Computed values

According to transition-state theory on r²SCAN+rVV10, the etch step *Mo + *Br → MoBr(g) (the Mo is an adatom, and takes Br from the terrace) on Mo(110) + 0.9 Br nm⁻² (terrace) (1.12 nm² cell) (remark: not checked against measurements; a higher saddle may lie on the way; a lower path may exist; the products lie above the transition state) has a log10 of the rate constant of crossing the barrier in s⁻¹ (25 °C) of 4.4, a log10 of the rate constant of crossing the barrier in s⁻¹ (250 °C) of 7.9 and a log10 of the rate constant of crossing the barrier in s⁻¹ (600 °C) of 9.8.